[HSE06 on r²SCAN geometries] a-InGaZnO4, O atom (neighbours Zn at 1.89 Å (which has 4 O), Ga at 1.89 Å (5 O), In at 2.20 Å (6 O), In at 2.49 Å (5 O); 3.98 Å from the defect) at an O vacancy holding one H (charge +1; as H on metal; the missing O was bonded to 3 In and 1 Zn; nearest metals Zn at 2.1 Å, In at 2.1 Å, In at 2.6 Å, In at 2.8 Å and Ga at 3.0 Å) (remark: such values missed their lab check; a learned potential made the glass; the structure isn't a minimum in HSE06): electric quadrupole coupling constant C_Q of the O-17 nucleus = -3.06 MHz, quadrupolar asymmetry parameter η_Q = 0.67